Crystal & Space group & System & Functional & Result \\
\hline
NaUVO$_6$ & P3 & - & DFT-r2SCAN & calculated density 5.57 g/cm³; ΔE vs. competing phases 120 meV/atom; energy of cohesion 5.87 eV atom⁻¹ \\
Y(BH4)Br2 & I222 & gap: G0W0, wavelength: 589, thickness: 500 & r²SCAN+rVV10 with independent particles and G0W0's gap, at long wavelengths & index of refraction n(λ → ∞) at the independent-particle level 1.76; independent-particle birefringence Δn in the long-wavelength limit 0.075 \\
Li$_2$BeF$_4$ & Fd$\bar{3}$m & - & DFT-PBEsol & calculated density 2.82 g/cm³ \\
ordered In$_{0.5}$Ga$_{0.5}$Te & P$\bar{3}$m1 & - & DFT-r2SCAN & calculated smallest valence-to-conduction band separation at the same k-point 0.79 eV \\